## W (space group Im-3m), ordered alloy with Mo on 1 of 16 W sites, neutral W15Mo cell of symmetry Pm-3m, in tension along [100], other stresses relaxed
DFT-r2SCAN results
length of the most stretched W–W bond at 12.5% tensile strain: 3.570 angstrom
length of the most stretched W–W bond at 15% tensile strain: 3.663 angstrom
length of the most stretched W–W bond at 17.5% tensile strain: 3.746 angstrom
length of the most stretched W–W bond at 20% tensile strain: 3.830 angstrom